DFT (r2SCAN) gives YSc₂GaN₄ (Cmmm, No. 65) ((001)-plane biaxial strain: -2.4%, cell clamped out of plane) a strain energy per atom of 21.56 meV/atom and an average in-plane normal stress (+ tensile, − compressive) of -12.53 GPa. rev-vdW-DF2 predicts that YPdAuAg (I4̄m2, No. 119) has a mean density of states in a window of roughly ±0.2 eV centred on E_F of 0.493 states/eV per atom and a ⟨v_F⟩ of 4.660 10⁵ m/s. hybrid DFT (HSE06) predicts that Li₇O₂I₃ (I4/mmm, No. 139) has a computed direct band gap of 5.516 eV. PET-MAD-S 1.6 (machine-learned potential) gives ZnGa₂STe₂Se (P1, No. 1) (+1.6% biaxial strain parallel to (100)) a strain energy per atom of 3.136 meV/atom and an average in-plane normal stress (+ tensile, − compressive) of 1.152 GPa.